r2SCAN meta-GGA predicts that PtAgBi [F-43m] has a K0 of 102 GPa.
r2SCAN meta-GGA predicts that MgRh4Zn2Ga [P4/mmm] has a K0 of 179 GPa.
r2SCAN meta-GGA predicts that V2CrNi9 [P4/mmm] has a K0 of 219 GPa.
r2SCAN meta-GGA gives Mg3Ga2Al [Ibam] a K0 of 56 GPa.
r2SCAN meta-GGA predicts that Co2Pt2GeSi [P4mm] has a K0 of 207 GPa.
r2SCAN meta-GGA gives Zr6MnAg [I4/mmm] a K0 of 94 GPa.
r2SCAN meta-GGA gives Pd2Cu3Au [Cmmm] a K0 of 168 GPa.
r2SCAN meta-GGA gives Mg5Al7O16 [P2/m] a K0 of 188 GPa.
r2SCAN meta-GGA gives rhombohedral EuOF a K0 of 129 GPa.
r2SCAN meta-GGA gives CoMo2S4 [C2/c] a K0 of 103 GPa.
r2SCAN meta-GGA predicts that Ca3Pd2P3 [Cmcm] has a K0 of 73 GPa.
r2SCAN meta-GGA predicts that Ba5Ru2O9Br2 [P63/mmc] has a K0 of 51 GPa.
r2SCAN meta-GGA predicts that Y3Fe8Al [R3m] has a K0 of 96 GPa.
r2SCAN meta-GGA predicts that La2Co2Rh3B4 [Fmmm] has a K0 of 184 GPa.
r2SCAN meta-GGA gives Au3Cd5 [I4/mcm] a K0 of 88 GPa.
r2SCAN meta-GGA predicts that Ti2Al3 [P4/m] has a K0 of 119 GPa.